DFT results

Crystal; Space group; Functional; Result; lab value
WN (10-10) [P-6m2]/TaN (10-10) [P-6m2], fit 2; -; r2SCAN+rVV10; "interfacial work of separation 3.56 J/m²; minimum interfacial distance 2.14 angstrom; contact potential Vc -0.455 eV"; -
monoclinic CoGe; -; DFT (r2SCAN); "ρ 8.43 g/cm^3; signed distance to the hull of all other phases (positive above) 58 meV per atom; cohesive energy 4.35 eV/atom; DOS(EF) 0.48 per eV per atom"; density = 8.24 g/cm³ (Ni3Sn4 type, pycnometric)
film of InAs (110) [F-43m] on Xe (110) [Fm-3m]; -; r2SCAN+rVV10 with HSE06 band edges; "valence band offset Ev(InAs) − Ev(Xe) 3.28 eV; conduction band offset Ec(InAs) − Ec(Xe) -3.40 eV"; -
CdI2 on BiTeCl; -; HSE06 with r2SCAN's spin-orbit shift; "calculated energy gap of BiTeCl 1.54 eV; calculated energy gap of CdI2 3.12 eV"; -
film of KMgH3 (110) [Pm-3m] on CuGaSe2 (101) [I-42d], fit 2; -; r2SCAN+rVV10 with HSE06 band edges; "valence band offset Ev(KMgH3) − Ev(CuGaSe2) -1.75 eV; conduction band offset Ec(KMgH3) − Ec(CuGaSe2) 0.504 eV"; -
Si (100) [Fd-3m]/Bi2GeO5 (110) [Cmc21], fit 2; -; r2SCAN+rVV10; "interfacial work of separation 1.48 J/m²; minimum interfacial distance 1.64 angstrom; dipole potential step across the interface 1.64 eV"; -
HfO2 (111) [Fm-3m]/Pb3O4 (110) [Pbam]; -; r2SCAN+rVV10; "interfacial work of separation 0.646 J/m²; minimum interfacial distance 2.11 angstrom; dipole potential step across the interface 1.20 eV"; -
Ca3PI3; No. 214; r2SCAN+rVV10; heat of formation -1.76 eV/atom; -
RhNi2; No. 63; DFT (r2SCAN); "shear modulus 107 GPa; modulus of elasticity 276 GPa"; -
film of Si2CN4 (100) [Aea2] on CdS (11-20) [P63mc]; -; r2SCAN+rVV10 with HSE06 band edges; "valence band offset Ev(Si2CN4) − Ev(CdS) -0.311 eV; conduction band offset Ec(Si2CN4) − Ec(CdS) 3.27 eV"; -
film of MnTe (0001) [P63/mmc] on GaAs (111)B [F-43m]; -; r2SCAN+rVV10 with HSE06 band edges; "valence band offset Ev(MnTe) − Ev(GaAs) -0.745 eV; conduction band offset Ec(MnTe) − Ec(GaAs) -0.986 eV"; -
Pr2O3 (0001) [P-3m1]/BaTiO3 (110) [P4mm], fit 3; -; r2SCAN+rVV10; "interfacial work of separation 1.54 J/m²; minimum interfacial distance 1.89 angstrom; dipole potential step across the interface -0.917 eV"; -